DFT results

According to PBEsol, the (30-31) surface plane of Cu4NiHo in #187 (spin polarization neglected) has a surface energy per unit area of 1.77 J m-2.
At the Boltzmann equation in r²SCAN+rVV10 level, Ca2AsBr in R-3m shows an off-diagonal share of the lattice thermal conductivity at 300 K from r2SCAN Boltzmann transport of 4.87 %, a ratio of κ_L in the most conductive direction to that in the least conductive at 300 K (Boltzmann transport, r²SCAN) of 1.47, a worst-direction phonon thermal conductivity k_ph at 300 K (Boltzmann transport, r2SCAN) of 1.58 W/m·K, a r2SCAN Boltzmann-equation mean phonon linewidth relative to frequency at 300 K of 2.77 % and a directionally averaged lattice thermal conductivity κ_L at 300 K from the r2SCAN phonon BTE of 2.07 W/m·K.